Calculated properties

Compound; Case; Method; Remark; Result
w-AlN; point defect Al_N, N↑ − N↓ equivalent to 0 μB at q = +4 and 1 μB at q = +3; HSE06 + one-dimensional multiphonon theory; "the same atoms are lower as another defect; one charge is never the lowest (negative U); an unsure charge correction; one vibration describes it poorly; from an extrapolated curve; other routes probably dominate; depends on where the coupling is taken; such values missed their lab check badly, and real capture can be far faster"; "direct MPE electron capture cross section at 300 K (initial charge +4) 3.1e-23 cm²; direct MPE electron capture cross section at 150 K (initial charge +4) 2.1e-23 cm²; direct MPE electron capture cross section at 450 K (initial charge +4) 8.9e-23 cm²; nonradiative electron capture coefficient at 300 K, direct multiphonon emission, for a center initially in charge state +4 6.6e-16 cm³/s; local Arrhenius activation energy of the electron-capture cross-section σn at about 300 K, trap charge +4 before capture 0.04 eV"
Cl/Pd(111) with 7.6 Cl atoms nm⁻² adsorbed on the originally clean surface; removal of one surface atom as Pd(g), A = 0.79 nm² per surface cell; RPBE//r2SCAN+rVV10; "not checked against measurements; an upper bound; its electronic state is in doubt; r2SCAN+rVV10's magnetism here may be an artefact"; lowest-energy removal cost among the sites examined, any ligands taken off the surface 3.21 eV